HfTiO4 [C2/m], (100) surface, 5.1 Å film; GGA-PBE; average nearest-neighbour interatomic distance 1.957 angstrom; film thickness measured between the outermost atomic centers 3.500 angstrom; smallest interatomic separation 1.896 angstrom
tetragonal Zn4NiCu3 [I4/mmm]; GGA-PBEsol; N(E) within ~0.4 eV of EF 0.332 states/eV per atom
monoclinic TiSi3O8 [P2/m], neutral Ti vacancy, 48-atom cell, chemical potentials of the pure elements; SevenNet-l3i5 (machine-learned potential); E_f 12.77 eV
Li2Mg [Cmcm]; SevenNet-l3i5 (machine-learned potential); cell volume per atom 20.5 Å3/atom
α-cesium bifluoride; GGA-PBEsol; a-axis length 6.107 angstrom; lattice parameter c 7.705 angstrom; ρ 3.974 g/cm³; average nearest-neighbour interatomic distance 1.627 angstrom; smallest interatomic separation 1.148 angstrom [lab value: a = 6.14, c = 7.84 Å (α, 313 K), density 3.86 g/cm³ (tetragonal, 298 K)]
HfCl4 [P2/c]; r²SCAN; computed band gap 4.17 eV
rhombohedral BiSbSe2Te [R3m]; HSE; computed band gap 0.94 eV [lab value: BiSbSe2Te (phase not stated): band gap 0.3 eV (single crystal, approximate, bulk gap of topological insulator)]
tetragonal ZnMgO2 [P-4m2]; rSCAN (remark: doubtful: it includes the strain energy of another functional's geometry); excess enthalpy over a mechanical mixture of F-43m ZnO and F-43m MgO -10.38 meV per atom
Mg2Zn [C2/c]; GGA-PBE; a-axis length 8.918 angstrom; b 5.300 angstrom; lattice parameter c 5.951 angstrom; ρ 3.218 g/cm³; average nearest-neighbour interatomic distance 2.918 angstrom; conventional unit-cell parameter β 123.2 °
GeSi2N4 [R3m]; DFT-LDA; computed band gap 2.42 eV
PbCdSeTe [R3m], (11-20) surface, 8.7 Å film; GGA-PBE; surface energy γ 0.14 J/m^2
TiS2 [I-42d], (110) surface, 5.7 Å film; HSE03; computed minimum direct band gap 1.897 eV
rhombohedral Bi2MnTe4 [R-3m], two-dimensional crystal, 2-layer slab; SCAN; electron affinity 4.09 eV
fluorite-type strontium chloride, (110) surface, thickness t = 22.0 Å; GGA-PBE; ionization potential 6.01 eV
tetragonal Ru2LaP2 [I4/mmm]; GGA-PBE; N(E) within ~0.4 eV of EF 0.503 states/eV per atom
orthorhombic tantalum pentoxide [Cmmm], neutral O vacancy (site 1 of 3), 28-atom simulation cell, -1% equibiaxial strain parallel to (001); r²SCAN (remark: doubtful: the moment doesn't fit the electron count, so bands are partly filled on this k-mesh); total spin moment ms of the cell 1.213 μ_B; highest spin moment of any atom 0.263 μ_B